Within r²SCAN, the (2 0 1) facet of tetragonal Ca2SiB2O7 (P-42_1m) is found to have an ionization potential (IP) of 6.5 eV.